First-principles data

Q: What does transition-state theory on r2SCAN+rVV10 (no better than guessing on published processes) give for the initial uptake of tricarbonyl(trimethylenemethane)ruthenium after the inhibitor acetylacetone (enol) (100 Pa; a layer with a one-molecule gap in each cell wherever it stays) on pristine TiN(100) against an amorphous SiO$_2$ surface carrying 4.1 OH groups per nm² (gas-phase precursor at a pressure of 10 Pa) (remark: this method missed its lab check on sticking probabilities; first steps on ideal surfaces, not a film's selectivity; one patch of a glass that a learned potential made; the reference surface relaxed to a lower form; the slab has a lower form; this approach missed its lab check on selectivity; uptake on TiN(100) may be too low)?
A: The log10 of the uptake rate on TiN(100) over that on SiO2 (150 °C) is -22.3.